DFT results

| Compound | Space group | Method | Result |
|---|---|---|---|
| Al$_3$AuNiCoZr$_3$ | #174 | DFT (r2SCAN) | Co-projected spin moment magnitude from a calculation with spin-orbit coupling 0.69 μB |
| Ca2Pb3(AsO4)3Cl | P63/m | r2SCAN shifted to the HSE06 gap | E$_{onset}$ (direct absorption, α = 1/μm) 4.87 eV; calculated absorption onset relative to the band gap 0.15 eV; E$_{onset}$ (direct absorption, α = 10/μm) 5.18 eV; α$_{direct}$ at λ = 589 nm 0.00 per μm; ideal solar cell efficiency for a 0.5 μm thick absorber with direct absorption only 0.0 % |
| C$_{12}$H$_{12}$N$_4$O$_3$ | #2 | r2SCAN+rVV10 | shear modulus of elasticity 6.4 GPa; Young's modulus E 17.1 GPa; lateral contraction ratio ν 0.33; density 1.58 g cm⁻³; bulk modulus 15.1 GPa; universal anisotropy index A^U 7.2 |
| Na$_2$SnS$_3$·7H$_2$O | #2 | r2SCAN+rVV10 | average volume of sodium atoms by Bader partitioning 8.4 Å^3; average volume of tin atoms by Bader partitioning 18.9 Å^3; average volume of oxygen atoms by Bader partitioning 20.1 Å^3; average volume of hydrogen atoms by Bader partitioning 2.4 Å^3; average volume of sulfur atoms by Bader partitioning 34.4 Å^3 |
| B2 RuTa | - | DFT (r2SCAN) | Ta 5d PDOS per atom integrated over occupied states 3.8; tantalum 5d band centre (filled states only, Fermi level at zero) -3.67 eV; Ru 4d PDOS per atom integrated over occupied states 7.3; ruthenium 4d band centre (filled states only, Fermi level at zero) -3.68 eV |
| Ca2NAt | P63/mmc | r2SCAN shifted to the HSE06 gap | zero-frequency electronic refractive index 2.38; ion-clamped dielectric constant 5.68; 589 nm refractive index 2.56; static electronic birefringence 0.062; Δn at 589 nm 0.072; E$_{onset}$ (direct absorption, α = 1/μm) 2.68 eV |
| Sc2Ru5Si3 | Cmc21 | DFT (r2SCAN) | density of states at the Fermi energy 0.63 per eV per atom |
| cesium lutetium selenide CsLu$_5$Se$_8$ | #12 | r2SCAN+rVV10 | conduction-band density-of-states effective mass 0.68 m_0; N$_C$ (300 K) 1.4e+19 cm⁻³; energy difference between the first and second conduction bands 0.46 eV; hole effective mass 0.76 m_0; DOS effective mass m*$_{DOS}$ (holes) 1.1 m_0; N$_V$ (300 K) 3.1e+19 cm⁻³ |